Simulation summary

rhombohedral HgCdTeSe (R3m) by r2SCAN+rVV10 -> E_form of the lowest-energy stoichiometric antisite pair 0.13 eV
tetragonal AgCu2TaS4 (P-42m) by HSE06 -> E_form of the lowest-energy stoichiometric antisite pair 0.28 eV